DFT results

compound	system	theory	remark	result
gaseous RhCp(C2H4)	name: (cyclopentadienyl)(ethylene)rhodium	ωB97X-D3(BJ)	-	zero-point vibrational energy (ZPVE) 3.773 eV
gaseous AsOBr3⁻	doublet, anion of: tribromooxoarsenic	ωB97X-D3(BJ)	-	zero-point vibrational energy (ZPVE) 0.135 eV; lowest vibrational frequency in the harmonic approximation 23 cm^-1; highest ν_harm 1010 cm^-1
gaseous NbCl4(NHMe)⁻	doublet, anion of: tetrachloro(methylamido)niobium	ωB97X-D3(BJ)	-	zero-point vibrational energy (ZPVE) 1.614 eV
gaseous AlOBr⁺	doublet, cation of: bromooxoaluminium	ωB97X-D3(BJ)	-	zero-point vibrational energy (ZPVE) 0.103 eV
gaseous Mn(EtCp)⁺	sextet, cation of: (ethylcyclopentadienyl)manganese	ωB97X-D3(BJ)	-	zero-point vibrational energy (ZPVE) 3.828 eV
gaseous Sn(OEt)⁻	triplet, anion of: ethoxotin	ωB97X-D3(BJ)	-	zero-point vibrational energy (ZPVE) 1.865 eV
gaseous HfCl3(NEtMe)⁺	doublet, cation of: trichloro(ethylmethylamido)hafnium	ωB97X-D3(BJ)	-	zero-point vibrational energy (ZPVE) 3.072 eV
gaseous Ga(PH3)	name: (phosphine)gallium	ωB97X-D3(BJ)	-	zero-point vibrational energy (ZPVE) 0.692 eV; lowest vibrational frequency in the harmonic approximation 155 cm^-1; highest ν_harm 2486 cm^-1
gaseous MoSCl3	name: trichlorosulfidomolybdenum	ωB97X-D3(BJ)	-	zero-point vibrational energy (ZPVE) 0.154 eV; lowest vibrational frequency in the harmonic approximation 51 cm^-1; highest ν_harm 632 cm^-1
gaseous Te(NCO)2⁻	doublet, anion of: bis(isocyanato)tellurium	ωB97X-D3(BJ)	-	zero-point vibrational energy (ZPVE) 0.663 eV; highest ν_harm 2330 cm^-1
gaseous Nb(SH)2⁻	quintet, anion of: bis(sulfanyl)niobium	ωB97X-D3(BJ)	a ground state's spin is unsure	zero-point vibrational energy (ZPVE) 0.458 eV; lowest vibrational frequency in the harmonic approximation 47 cm^-1; highest ν_harm 2674 cm^-1
gaseous PHF	name: fluorohydridophosphorus	ωB97X-D3(BJ)	-	zero-point vibrational energy (ZPVE) 0.261 eV
gaseous Se(SiMe3)2⁻	doublet, anion of: bis(trimethylsilyl)selenium	ωB97X-D3(BJ)	the ion is at best metastable	zero-point vibrational energy (ZPVE) 6.046 eV
gaseous CrOCl⁻	quintet, anion of: chlorooxochromium	ωB97X-D3(BJ)	-	zero-point vibrational energy (ZPVE) 0.082 eV
gaseous Ti(MeCp)I3	name: triiodo(methylcyclopentadienyl)titanium	ωB97X-D3(BJ)	-	zero-point vibrational energy (ZPVE) 3.178 eV
gaseous tBuF⁺	doublet, cation of: tert-butyl fluoride	ωB97X-D3(BJ)	-	zero-point vibrational energy (ZPVE) 3.259 eV